An O atom (bonded to H and C, and to Ti of the surface) of intact adsorbed MeOH on bare anatase TiO2(101) (coverage 0.86 per nm²) was studied in r²SCAN ΔSCF on r²SCAN+rVV10 geometries, where its binding energy E_b of the oxygen 1s level with respect to the vacuum level of the surface without adsorbates (calibrated to one measured line) equals 539.22 eV, its O 1s BE shift from the substrate signal equals 3.64 eV, its O 1s CLS in the initial-state approximation, relative to the substrate peak equals 1.41 eV and its final-state contribution to the O 1s core-level shift relative to the substrate peak equals 2.23 eV.
gaseous MoH3⁺ (quintet, rearranged, cation of: molybdenum trihydride) was studied in ωB97X-D3(BJ), where its Hirshfeld charge q(Mo) equals 0.90 e, its minimum Hirshfeld charge on a single H atom equals -0.07 e, its most positive Hirshfeld charge on a single H atom equals 0.09 e, its Mo Hirshfeld spin population equals 3.90, its minimum stockholder (Hirshfeld) spin population at an individual H atom equals 0.00 and its max. Hirshfeld spin on any one H atom equals 0.06.
Within scalar-relativistic ωB97M-V, an isolated pair of neutral Be and B atoms (lowest electronic state found, head-on collision, by centre-of-mass energy) (remark: not checked against measurements) is found to have a distance of closest approach r_0 at E = 1 eV of 1.374 Å, a distance of closest approach r_0 at E = 3 eV of 1.245 Å, a distance of closest approach r_0 at E = 10 eV of 1.015 Å, a distance of closest approach r_0 at E = 30 eV of 0.718 Å, a distance of closest approach r_0 at E = 100 eV of 0.4472 Å and a distance of closest approach r_0 at E = 300 eV of 0.2817 Å.
An In atom (bonded to 5 O; to 4 O without the defect; 3.01 Å from the defect) at interstitial H (charge -1; as a hydroxyl; nearest metals Zn at 2.3 Å, Zn at 2.4 Å, Ga at 3.0 Å, In at 3.0 Å and Zn at 3.0 Å) in amorphous InGaZnO4 of low density (5.53 g/cm³) was studied in HSE06 on r²SCAN geometries (remark: such values missed their lab check, which had only other elements; a learned potential made the glass; metals trap two of the electrons, and in HSE06 such forms are almost never as stable as charge +1; includes a lasting rearrangement of the glass), where its ¹¹⁵In C_Q equals 211 MHz.
Within r²SCAN with HSE06 band edges, Ru_Nb in rhombohedral LiNbO3 in R3c (with the pure elements as reservoirs) (remark: not checked against measurements) is found to have an E_form (E_F at midgap) of 6.93 eV and a most stable charge state with the Fermi level at midgap of 0.00 e.
Within RPBE//r²SCAN+rVV10, the ligand transfer O* + COF2 → O-COF* + F*, which hands F to a top Zn atom (originally bonded to 3 O) on wurtzite-type ZnO(10-10), clean surface (1.34 nm² cell) (remark: not checked against measurements) is found to have an E_ads of the reactant prior to reaction (more negative = stronger binding) of -0.45 eV and a ΔE_rxn (separated reactants → product) of -1.58 eV.
Tricarbonyl(trimethylenemethane)ruthenium adsorbed on a full inhibitor layer of acetic acid (bound by AcOH → C2H3O2* + H*; 3.2 per nm²) on clean C54-TiSi2(001) (1.57 nm² cell) was studied in r²SCAN+rVV10 (remark: not checked against measurements; the slab has a lower form), where its E_ads of the molecule (negative = bound) equals -0.75 eV.
gaseous GaC5H12N, the monomer of Ga2(C5H10N)2H4 (C5H10N has SMILES C1CC[N-]CC1) (from the crystal with space group P21/c, 2 formula units per primitive cell) was studied in rev-vdW-DF2, where its dipole moment equals 1.10 D and its lowest harmonic wavenumber equals 72 cm^-1.